DFT results

r2SCAN meta-GGA run on amorphous silicon magnesium oxynitride (Si0.78Mg0.22O0.985N0.53) (remark: a learned potential made the glass) finished: static dielectric constant = 7.34
r2SCAN meta-GGA run on amorphous Zr89Ti11 oxide (remark: a learned potential made the glass) finished: static dielectric constant = 25.5
r2SCAN meta-GGA run on a-SiNH (atomic ratio Si:N:H = 49:18:33, ρ = 2.027 g/cm³) (remark: a learned potential made the glass) finished: static dielectric constant = 9.13
r2SCAN meta-GGA run on amorphous tin zinc oxide (Zn/(Sn+Zn) = 0.2) (remark: a learned potential made the glass) finished: static dielectric constant = 14.4
r2SCAN meta-GGA run on a-Se0.68Ge0.2Sb0.12 (remark: a learned potential made the glass) finished: static dielectric constant = 11.2
r2SCAN meta-GGA run on amorphous silicon aluminum oxynitride (Si0.55Al0.45O1.291N0.323) (remark: a learned potential made the glass) finished: static dielectric constant = 6.81
r2SCAN meta-GGA run on a-Si0.63Mg0.37O1.63 (remark: a learned potential made the glass) finished: static dielectric constant = 5.92
r2SCAN meta-GGA run on a-Ge0.5S0.39Si0.11 (remark: a learned potential made the glass) finished: static dielectric constant = 12.8
r2SCAN meta-GGA run on a-Se0.5Ge0.27Te0.23 (remark: a learned potential made the glass) finished: static dielectric constant = 11.3
r2SCAN meta-GGA run on a-La0.51Nb0.49O1.99 (remark: a learned potential made the glass) finished: static dielectric constant = 24.1
r2SCAN meta-GGA run on a-Se-Ge-Te (25 at.% Ge and 25 at.% Te, balance Se) (remark: a learned potential made the glass) finished: static dielectric constant = 12.0
r2SCAN meta-GGA run on a-Se0.5Te0.33Ge0.17 (remark: a learned potential made the glass) finished: static dielectric constant = 15.4
r2SCAN meta-GGA run on amorphous aluminum yttrium silicon boron oxynitride (Al0.37Y0.25Si0.24B0.14O0.648N0.648) (remark: a learned potential made the glass) finished: static dielectric constant = 11.8
r2SCAN meta-GGA run on amorphous boron silicon oxynitride (B0.5Si0.5O1.065N0.457) (remark: a learned potential made the glass) finished: static dielectric constant = 4.33
r2SCAN meta-GGA run on amorphous silicon boron aluminum yttrium oxynitride (Si0.71B0.13Al0.08Y0.08O1.237N0.412) (remark: a learned potential made the glass) finished: static dielectric constant = 5.80
r2SCAN meta-GGA run on amorphous Si54Al46 oxynitride with 17% N (remark: a learned potential made the glass) finished: static dielectric constant = 6.97
r2SCAN meta-GGA run on a-In0.76Hf0.24O1.62 (remark: a learned potential made the glass) finished: static dielectric constant = 16.8
r2SCAN meta-GGA run on amorphous Ti71Nb9Te20 oxide (remark: a learned potential made the glass) finished: static dielectric constant = 24.2
r2SCAN meta-GGA run on a-Zn0.44Ga0.27Sn0.2Si0.09O1.42 (remark: a learned potential made the glass) finished: static dielectric constant = 12.7
r2SCAN meta-GGA run on a-Si0.55K0.3B0.15O1.48 (remark: a learned potential made the glass) finished: static dielectric constant = 5.99
r2SCAN meta-GGA run on amorphous Si74B26 oxynitride with 39% N (remark: a learned potential made the glass) finished: static dielectric constant = 5.34
r2SCAN meta-GGA run on a-Ti0.5La0.41Hf0.09O1.79 (remark: a learned potential made the glass) finished: static dielectric constant = 24.2
r2SCAN meta-GGA run on amorphous Si57Al43 oxynitride with 54% N (remark: a learned potential made the glass) finished: static dielectric constant = 8.08
r2SCAN meta-GGA run on a-Zn0.4Si0.3W0.2Sn0.1O1.8 (remark: a learned potential made the glass) finished: static dielectric constant = 10.0
r2SCAN meta-GGA run on a-Te-Ge-Se (30 at.% Ge and 30 at.% Se, balance Te) (remark: a learned potential made the glass) finished: static dielectric constant = 16.3
r2SCAN meta-GGA run on a-In0.51Ge0.29W0.2O1.94 (remark: a learned potential made the glass) finished: static dielectric constant = 13.6
r2SCAN meta-GGA run on a-Si0.72B0.28O1.86 (remark: a learned potential made the glass) finished: static dielectric constant = 3.75
r2SCAN meta-GGA run on amorphous silicon aluminum oxynitride (Si0.64Al0.36O1.463N0.238) (remark: a learned potential made the glass) finished: static dielectric constant = 5.77
r2SCAN meta-GGA run on a-Se0.47Te0.2Sb0.19Ge0.14 (remark: a learned potential made the glass) finished: static dielectric constant = 18.3
r2SCAN meta-GGA run on a-Zr0.5La0.27Hf0.23O1.86 (remark: a learned potential made the glass) finished: static dielectric constant = 22.3
r2SCAN meta-GGA run on a-Si0.46Al0.3Y0.24O1.73 (remark: a learned potential made the glass) finished: static dielectric constant = 7.93
r2SCAN meta-GGA run on amorphous silicon magnesium oxynitride (Si0.86Mg0.14O1.24N0.413) (remark: a learned potential made the glass) finished: static dielectric constant = 5.99